Calculated properties

When orthorhombic Fe₃GaN (space group Cmcm) is calculated with MACE-MPA-0 (machine-learned potential) (remark: without LO-TO splitting), the top zone-centre optical mode is 423 1/cm.

When triclinic Ag₄Tl₄S₆TeSe (space group P1) (+3.6% [001] uniaxial strain) is calculated with DFT (r2SCAN), the strain energy is 3.943 meV/atom and the uniaxial tensile stress (negative in compression) is 1.302 GPa.

We ran r²SCAN+rVV10 on trigonal Cr₂MoSe₄Te₂ (space group P3m1) (at 4.5 GPa) (remark: not the ground state; doubtful) and found that its volume strain εV is -8.236 %.

We ran rev-vdW-DF2 on orthorhombic GaAlNBi (space group Pmn2₁) (+3.6% equibiaxial strain in (010)) and found that its near-Fermi-level density of states (DOS, window half-width ≈ 0.2 eV) is 0.291 states/eV per atom and its mean in-plane stress σ∥ (positive = tensile) is 4.651 GPa.

We ran SevenNet-0 (machine-learned potential) on Zr2Mn6B (space group Fm-3m) and found that its mean atomic volume is 13.1 A^3/atom.

We ran DFT (r2SCAN) on Mg2Pd6B (space group Fm-3m) (+3% uniaxial strain along [110]) and found that its mean atomic volume is 14.7 A^3/atom.

When tetragonal NbW₂Mo₄ (space group I4mm) is calculated with DFT (PBEsol), the mean atomic volume is 15.7 A^3/atom.

We ran r²SCAN+SOC on Zr₂AlC MAX phase and found that its near-Fermi-level density of states (DOS, window half-width ≈ 0.2 eV) is 0.314 states/eV per atom.

We ran DFT (r2SCAN) on rhombohedral ScSbY₂O₆ (space group R3) (remark: doubtful) and found that its average electron effective mass is 3.67 m₀.

We ran MACE-MPA-0 (machine-learned potential) on CrRhNi2 (space group F222) (+2.4% biaxial strain in the (001) plane, other dimensions held) and found that its mean in-plane stress σ∥ (positive = tensile) is 9.368 GPa.

We ran TM on hexagonal WMoN₂ (space group P6̄m2) (at the lattice parameters of NbMoN₂) and found that its near-Fermi-level density of states (DOS, window half-width ≈ 0.2 eV) is 0.547 states/eV per atom and its average vF is 5.949 10⁵ m/s.

We ran DFT (PBEsol) on monoclinic Ga₄Al₂N₅P (space group Cm) and found that its mean atomic volume is 12.4 A^3/atom.

We ran DFT (r2SCAN) on monoclinic In₂Cu₃SnSb₃ (space group Cm) (+3% [010] uniaxial strain) and found that its distance from copper to the furthest atom in its first coordination sphere is 2.980 angstrom and its mean lateral strain ε_lat is -1.404 %.

We ran SevenNet-l3i5 (machine-learned potential) on tetragonal Mn₃CoPtNi (space group P4mm) and found that its E_form is -0.19 eV/atom.

When tetragonal Co₂PtAl₃ (space group P4/mmm) is calculated with SevenNet-l3i5 (machine-learned potential), the E_form is -0.75 eV/atom.

When triclinic P₄SeO₇ (space group P1̄) (at 8 GPa) is calculated with HSE06+BSE, the refractive index at 589 nm including excitonic effects is 2.285.

When cubic Cs₂NaNF₆ (space group Fm3̄m) is calculated with hybrid DFT (HSE06), the mean atomic volume is 16.0 A^3/atom.

We ran DFT (PBEsol) on rhombohedral Mg₂PbBe₂Te₅ (space group R3m) and found that its orientationally averaged effective hole mass (harmonic average) is 0.718 m₀.

When In6PBi2Sb3 (space group Cm) (+2% uniaxial strain along [001]) is calculated with DFT (r2SCAN), the distance from antimony to the furthest atom in its first coordination sphere is 2.944 angstrom and the mean lateral strain ε_lat is -0.570 %.

We ran rev-vdW-DF2 on monoclinic Bi₂SSeTe (space group Pm) and found that its mean atomic volume is 30.0 A^3/atom.

When orthorhombic SnGeSe₂ (space group Pmn2₁) (+1% [100] uniaxial strain, lateral dimensions fixed) is calculated with hybrid DFT (HSE06), the calculated direct gap Eg,dir is 1.364 eV.

When HfZrFe4 (space group P-3m1) is calculated with DFT (r2SCAN), the magnetic moment is 1.23 μB per atom.

When rhombohedral Mg₂Cd₅Se₂Te₅ (space group R3m) is calculated with PET-OMat-S (machine-learned potential), the Voigt–Reuss–Hill shear modulus is 13.81 GPa, the aggregate Young's modulus Y (VRH) is 36.79 GPa, the elastic stiffness c11 is 58.34 GPa, the elastic stiffness c12 is 27.30 GPa, the elastic stiffness c13 is 23.75 GPa and the elastic stiffness c33 is 63.30 GPa.

When trigonal Ag₂Cu₇ (space group P3̄1m) is calculated with hybrid DFT (HSE06), the mean atomic volume is 13.4 A^3/atom.